reaction Rh(cod)(Cp)* → Rh(cyclo[CH2CH2CHCHCH2CHCHCH])(Cp)* + H* on Rh(211) precovered with 7.3 CO per nm², 1.78 nm² cell, cod: 1,5-cyclooctadiene
functional: RPBE//rev-vdW-DF2
remark: an adsorbate's ring lies on the surface, and has nearly left its metal; the barrier may be far too high, as the path may not begin at the reactant's lowest pose; the reactant is unbound in this method, so this means little
ETS − EIS, with the adsorbed reactant as initial state: 1.92 eV

Al(CH₃CH(CH₂)CH₃)* → Al* + CH₃CH(CH₂)CH₃* on Al-terminated NiAl(100)
functional: RPBE//rev-vdW-DF2
remark: the barrier may be too low, as DFT didn't follow the whole path
ETS − EIS, with the adsorbed reactant as initial state: 1.11 eV

reaction CH3* → CH2* + H* on Si-terminated CoSi2(111) precovered with 5.4 CH3 per nm², cell cross-section 1.12 nm^2
functional: r2SCAN+rVV10//rev-vdW-DF2
remark: the same calculation in rev-vdW-DF2 missed its lab check on clean surfaces' barriers; the surface itself rearranges; the layer rearranges into a lower form than its reference; counts from the reactant's rearranged layer
ETS − EIS, with the adsorbed reactant as initial state: 1.16 eV

on-surface step C₆H₆* → CHCHCHCHCHCH* at Pt(111)
functional: RPBE//rev-vdW-DF2
ETS − EIS, with the adsorbed reactant as initial state: 1.88 eV
transition-state energy referenced to the vapor-phase reactant: 1.65 eV